Calculated properties

[r²SCAN] Hg2CuTi-type Mn₂NiAl: L* value = 72, CIELAB a* (+ red, − green) = 1, CIELAB yellow-blue coordinate b* = -3, C*ab = 3
[r²SCAN] CaLaPdPt (space group F-43m): L* value = 76, CIELAB a* (+ red, − green) = -6, CIELAB yellow-blue coordinate b* = 9, C*ab = 11
[r²SCAN] LaSc₄Ag₅ (space group P4/mmm): L* value = 70, CIELAB a* (+ red, − green) = 5, CIELAB yellow-blue coordinate b* = -2, C*ab = 5
[r²SCAN] Ba₂Au₃Sn₄Sb (space group P-4m2): L* value = 80, CIELAB a* (+ red, − green) = 1, CIELAB yellow-blue coordinate b* = 1, C*ab = 2
[r²SCAN] Cu₂Au₃Al₂ (space group C2/m): L* value = 85, CIELAB a* (+ red, − green) = 1, CIELAB yellow-blue coordinate b* = 5, C*ab = 5
[r2SCAN+rVV10] Sn2SbTe (space group R-3m): L* value = 88, CIELAB a* (+ red, − green) = 0.00, CIELAB yellow-blue coordinate b* = -4, C*ab = 4
[r²SCAN] PaCoAl (space group P-62m): L* value = 80, CIELAB a* (+ red, − green) = -1, CIELAB yellow-blue coordinate b* = -2, C*ab = 2
[r²SCAN] Ba₂Pd₂Ag (space group Immm): L* value = 72, CIELAB a* (+ red, − green) = 2, CIELAB yellow-blue coordinate b* = 1, C*ab = 2